First-principles data

DFT-LDA gives AuGaSe2 in P42/m (remark: doubtful: it relaxed to a cell whose proportions differ from the given one's by over 8%) a ΔHf of -0.26 eV per atom.
GAM gives the calcium lanthanum tantalum oxide Ca2LaTaO6 in #148 a ΔHf of -2.71 eV per atom.
BEEF-vdW gives Ga3AlSeTe3S2 in Cm (remark: doubtful: it includes the strain energy of another functional's geometry) a ΔHf of -0.50 eV per atom.
r2SCAN meta-GGA gives the Ti-Mo-Ru compound Ti3MoRu2 in #65 a ΔHf of -0.58 eV per atom.
PET-MAD-S 1.6 (machine-learned potential) predicts that AsBaGe in #187 has a ΔHf of -0.73 eV per atom.
PET-OMAD-S (machine-learned potential) predicts that the Hf-Ir-Cu compound HfIrCu in #63 has a ΔHf of -0.62 eV per atom.
WC gives ordered HgSn0.5Ge0.5As2 in #121 (remark: doubtful: it includes the strain energy of another functional's geometry) a ΔHf of 0.05 eV per atom.
BLYP gives CsK3Zn2Se4 in Cm (remark: doubtful: it includes the strain energy of another functional's geometry) a ΔHf of -1.09 eV per atom.
DFT (PBEsol) gives the cesium bismuth sulfide CsBiS2 in #160 a ΔHf of -0.80 eV per atom.
r2SCAN meta-GGA predicts that NiPtCu8 in P2/m has a ΔHf of -0.04 eV per atom.
r2SCAN meta-GGA predicts that the Ru-Cu-Al compound RuCu3Al4 in #65 has a ΔHf of -0.41 eV per atom.
HSE06 hybrid DFT gives the Ta-Mo-Co compound TaMoCo4 in #216 (remark: doubtful: a missing or small moment may come from starting with too little spin, or none) a ΔHf of 0.52 eV per atom.
MACE-MPA-0 (machine-learned potential) predicts that the copper palladium phosphide CuPdP in #129 has a ΔHf of -0.19 eV per atom.
DFT-LDA predicts that ordered Mg0.4Zn0.6O in #139 (remark: doubtful: it includes the strain energy of another functional's geometry) has a ΔHf of -2.29 eV per atom.
SG4 gives the tantalum hafnium carbide Ta2HfC3 in #71 a ΔHf of -0.82 eV per atom.
DFT (PBEsol) predicts that the Ca-Au-Zn compound Ca2AuZn2 in #71 has a ΔHf of -0.46 eV per atom.